First-principles data

Na₂InGaTe₄ in #121 | r²SCAN | V/N: 36 Å3/atom
zinc(II) oxide in #136, +1.6% uniaxial strain along [001] | r²SCAN | avg. transverse strain εT: -0.747 %
PdAuAgIn in P42/mmc | SevenNet-0 (machine-learned potential) | ΔHf: -0.3 eV atom⁻¹
TiCuSi₂ in #129 | HSE06 | calculated VBM–CBM gap: 0.0 eV